Simulation summary

| formula | case | functional | remark | energy of the adsorbed products relative to the separated reactants [eV] | reaction energy between isolated reactants and isolated products [eV] |
|---|---|---|---|---|---|
| F-terminated amorphous HfO$_2$ (6.7 F nm⁻²) | reaction [C4H9S]* + Ru(tmm)(CO)3 → [C4H9S]Ru(tmm)(CO)2* + CO (Ru(tmm)(CO)3 = tricarbonyl(trimethylenemethane)ruthenium) at a full inhibitor layer of butanethiol (bound by BuSH + F* → C4H9S* + HF; 4.2 per nm²), 1.19 nm² cell | ωB97M-V//r2SCAN+rVV10 | not checked against measurements; one patch of a glass that a learned potential made; the slab has a lower form | 0.90 | 1.09 |